DFT results

Task: estimate the MACE-MPA-0 (machine-learned potential) result for cubic La4AsN3 (Pm-3m) (remark: doubtful: the cell and its end members may not have kept one structure).
Answer: ΔH_mix relative to LaN (Fm-3m) and LaAs (Fm-3m) 306.3 meV per atom